DFT results

With AM05, we obtain for tetragonal PbYPS in P4/mmm, #123 a DOS within ~0.2 eV of EF of 0.057 states/eV per atom.
Calculations on Pt3NiGeSi3 in Pm (at 8 GPa) with WC yield a DOS within ~0.2 eV of EF of 0.257 states/eV per atom.
With rigid-ion Morse (force field), we obtain for Mg3ZnO4 in Pm-3m (+1.2% uniaxial strain along [111]) an average volume per atom of 9.5 Å3/atom.
Calculations on orthorhombic Na3Sb in Pmm2, #25 (in the Ag3Sb lattice) with DFT-r2SCAN yield a DOS within ~0.2 eV of EF of 0.255 states/eV per atom and an average vF of 7.811 10⁵ m/s.
With DFT-PBEsol, we obtain for orthorhombic V2Se5 in Cmmm, #65 an average volume per atom of 24.8 Å3/atom.
With DFT-PBE, we obtain for ScBAlN3 in P3m1 an average volume per atom of 10.4 Å3/atom.
With DFT-r2SCAN, we obtain for YScO3 in R-3c (remark: without LO-TO splitting) a maximum zone-center phonon frequency (no LO-TO splitting) of 704 cm⁻¹.
Calculations on cubic Zn3Hf in Pm-3m, #221 with DFT-PBEsol yield a DOS within ~0.2 eV of EF of 0.602 states/eV per atom, an average vF of 4.769 10⁵ m/s, an arithmetic mean of the Voigt and Reuss shear moduli of 49.06 GPa, an E_VRH of 128.9 GPa, an elastic constant C11 of 145.8 GPa and an elastic constant C12 of 100.6 GPa.
Calculations on monoclinic Al2Ga2InScN6 in Cm, #8 (+1% biaxial strain parallel to (100)) with MACE-MPA-0 (machine-learned potential) yield a strain energy of 1.992 meV/atom and a mean in-plane stress σ∥ (positive = tensile) of 2.533 GPa.
With DFT-PBEsol, we obtain for orthorhombic ordered W0.375Mo0.625N in Pmm2, #25 (ordering with Pmm2 symmetry, 56% of pairs unlike) a DOS within ~0.4 eV of EF of 0.385 states/eV per atom.
Calculations on B2NP in P3m1 with DFT-PBE yield an average volume per atom of 8.9 Å3/atom.
Calculations on Zn2HfSnO6 in R3 with DFT-PBE yield an effective mass of electrons of 0.28 m_0.
With DFT-PBE, we obtain for cubic MnGa in Pm-3m, #221 (remark: not the ground state; doubtful: it includes the strain energy of another functional's geometry) a ΔEf of 0.05 eV per atom.
With SevenNet-l3i5 (machine-learned potential), we obtain for tetragonal GeSc2Se2Te2 in I-4m2, #119 (-1.6% biaxial strain parallel to (001)) an average volume per atom of 25.9 Å3/atom.
Calculations on hexagonal WZrN2 in P-6m2, #187 (+3% uniaxial deformation along [0001]) with revTPSS yield a computed band gap of 0.00 eV.
With DFT-r2SCAN, we obtain for Ag3Sb in P63/mmc (remark: doubtful) a DOS within ~0.2 eV of EF of 0.122 states/eV per atom.
With DFT-PBE, we obtain for hexagonal MoSb in P-6m2, #187 an average volume per atom of 20.0 Å3/atom.
With r2SCAN+D3(BJ), we obtain for a two-dimensional structure of Ga5InTe6 a CBM depth below vacuum of 3.51 eV.
Calculations on rhombohedral ordered Mg0.5Zn0.5SiO3 in R3, #146 with DFT-PBE yield a reciprocal of the direction-averaged inverse hole effective mass of 2.243 m_0.
With r2SCAN+rVV10, we obtain for a sheet of WReSe4 a DOS within ~0.2 eV of EF of 0.318 states/eV per atom.
Calculations on orthorhombic Ni2FeAs2O8 in Cmce, #64 with DFT-r2SCAN yield a magnetic moment per atom of 0.00 Bohr magnetons per atom.
Calculations on orthorhombic Cu5Pd5EuK in Cmm2, #35 (+0.75% biaxial strain parallel to (001)) with RPBE+U yield a maximum local spin moment of 6.705 μ_B.
Calculations on monoclinic Ni3PtCo2Fe6 in Pm, #6 with SevenNet-0 (machine-learned potential) yield an average volume per atom of 11.8 Å3/atom.
Calculations on delta′-NbN with DFT-r2SCAN (remark: without LO-TO splitting) yield a maximum zone-center phonon frequency (no LO-TO splitting) of 664 cm⁻¹.